vdW-DF3-opt1 gives mercury on the cadmium site (3-fold site) in NaCd4As3 [R-3m, rhombohedral] (1 in 16) (remark: doubtful: it includes the strain energy of another functional's geometry) a ΔE_sub of 0.3 eV.

hybrid DFT (HSE06) predicts that In4Al4Se7S [Pm, monoclinic] has a hole effective mass m_h* harmonically averaged over directions of 0.740 m_0.

DFT (r2SCAN) predicts that the (001) surface of Au2Cu [I4/mmm] (17.2 Å film) (remark: doubtful) has a near-Fermi-level density of states (DOS, window half-width ≈ 0.2 eV) of 0.251 states/eV per atom.

MACE-MPA-0 (machine-learned potential) predicts that La4CuPdSn8 [Cm, monoclinic] has a formation energy of -0.7 eV/atom.

vdW-DF3-opt2 gives the (10-10) surface of Cu5Al [P-62m] (11.5 Å film) an E_vac − E_F of 4.8 eV.

DFT (r2SCAN) predicts that the (100) Zr2Ag3 surface [P4/nmm, tetragonal] (3.5 Å film) has a mean nearest-neighbor separation of 2.814 Å, a geometric slab thickness excluding atomic radii of 1.787 Å and a minimum distance between any two atoms of 2.790 Å.

DFT (LDA) gives the (110) CsCl-type KF surface (6.7 Å film) a calculated VBM–CBM gap of 4.8 eV. In experiments on bulk KF (rocksalt, Fm-3m), the band gap is 10.7 eV.

DFT (PBEsol) gives the (001) surface of Ta3Mo [Pmma] (9.2 Å film) a surface energy σ of 2.7 J/m².